Simulation summary

ZrPtGeSi (Pmn2_1) / DFT (PBEsol) / lowest optical phonon at the zone centre (negative if imaginary): 55.17 cm⁻¹
MgZrF6 (Fm-3m) / hybrid DFT (HSE06) / lattice constant a: 7.986 Å / density: 2.993 g/cm³ / mean distance to the nearest neighbour: 1.987 Å